{"compound": "MgSe8Zn7", "space_group": "F-43m", "system": "Ru-for-Mg substitution (Ru_Mg), ordered alloy", "method": "DD-RSH-CAM", "nearest-neighbour distance d_NN of Ru (neighbour: Se), charge +2 [Å]": 2.34, "Ru off-site displacement, q = +2 [Å]": 0.03, "nearest-neighbour distance d_NN of Ru (neighbour: Se), charge +1 [Å]": 2.38, "Ru off-site displacement, q = +1 [Å]": 0.09, "nearest-neighbour distance d_NN of Ru (neighbour: Se), charge 0 [Å]": 2.53, "Ru off-site displacement, q = 0 [Å]": 0.01}
{"compound": "MgSe4Zn3", "space_group": "P-43m", "system": "Ru-for-Zn substitution (Ru_Zn), ordered alloy", "method": "HSE06 hybrid DFT", "nearest-neighbour distance d_NN of Ru (neighbour: Se), charge -1 [Å]": 2.53, "Ru off-site displacement, q = -1 [Å]": 0.00}